First-principles data

Within HSE06 hybrid DFT, CaIn3 in P63/mmc is found to have a density of states within about 0.4 eV of the Fermi level of 0.449 states/eV per atom.

Within r2SCAN meta-GGA, Bi5S8 in F-43m (remark: doubtful: the cell's symmetry or starting geometry may have kept it from a lower structure) is found to have a density of states within about 0.4 eV of the Fermi level of 0.296 states/eV per atom.

Within optB88-vdW, a neutral Pd vacancy (site 2 of 3) in Ba2ScPd4Sb3 in P-4m2 (30-atom cell) is found to have a density of states within about 0.4 eV of the Fermi level of 0.569 states/eV per atom.

The v(Ir)^{0} defect in YIrGe in Pnma (24-atom simulation cell) was studied in HSE06 hybrid DFT, where its density of states within about 0.4 eV of the Fermi level equals 0.332 states/eV per atom.

Within r2SCAN meta-GGA, the Ta(Pt)^{0} defect (site 2 of 3) in TaRh6Pt5 in Cmmm (36-atom simulation cell) is found to have a density of states within about 0.4 eV of the Fermi level of 0.989 states/eV per atom.

Sc4Pt3Ag in R-3m was studied in SCAN+rVV10, where its density of states within about 0.4 eV of the Fermi level equals 0.567 states/eV per atom.

The N(i)^{0} defect in Sc8CN3S3 in R-3m (30-atom simulation cell) was studied in MS1, where its density of states within about 0.4 eV of the Fermi level equals 0.268 states/eV per atom.

Within r2SCAN meta-GGA, the Co(Ir) defect (site 3 of 3) in VCr4Ir5 in P4/mmm (doped with 10% cobalt) is found to have a density of states within about 0.4 eV of the Fermi level of 0.954 states/eV per atom.

Within DFT (PBEsol), CaCrF6 in R-3 is found to have a density of states within about 0.4 eV of the Fermi level of 0.513 states/eV per atom, a spin polarisation near the Fermi level of 100 % and a largest spin moment on one atom of 1.688 μB.

Within DFT (PBEsol), the Ga(Pd) defect in CsCl-type PdAl (doped with 12.5% gallium) is found to have a density of states within about 0.4 eV of the Fermi level of 0.271 states/eV per atom.

The Sb(Si) defect in MoNi2Si2 in P4/mbm (1 of 12 replaced) was studied in HSE06 hybrid DFT, where its density of states within about 0.4 eV of the Fermi level equals 0.182 states/eV per atom.

Within HSE06 hybrid DFT, Hf3Rh2Al3 in P-62m is found to have a density of states within about 0.4 eV of the Fermi level of 0.371 states/eV per atom.

The Hf(Nb) defect in NbNiB in P-62m (1 of 9 replaced) was studied in DFT (PBEsol) (remark: doubtful: the average over energy may be far from the value at the Fermi level itself, and can even change the other way), where its density of states within about 0.4 eV of the Fermi level equals 0.621 states/eV per atom.

Within vdW-DF3-opt1, La2RhPt3Si4 in P-4m2 (remark: doubtful: the average over energy may be far from the value at the Fermi level itself, and can even change the other way) is found to have a density of states within about 0.4 eV of the Fermi level of 0.530 states/eV per atom.

Within DFT-LDA, V15Ru in Pm-3m is found to have a density of states within about 0.4 eV of the Fermi level of 1.473 states/eV per atom.

Y4Zn3In in R-3m was studied in BEEF-vdW, where its density of states within about 0.4 eV of the Fermi level equals 0.832 states/eV per atom.